First-principles data

r²SCAN run on InGaZnO4 in the amorphous phase, Zn atom (bonded to 4 O; 3.71 Å from the defect) at interstitial H (charge -1; as a hydroxyl; nearest metals Ga at 2.2 Å, Zn at 2.3 Å, Ga at 2.7 Å, Ga at 2.7 Å and In at 3.0 Å) (remark: such values missed their lab check; a learned potential made the glass; metals trap two of the electrons, and in HSE06 such forms are almost never as stable as charge +1) finished: ⁶⁷Zn NQCC (C_Q) = -25.3 MHz, EFG tensor asymmetry = 0.66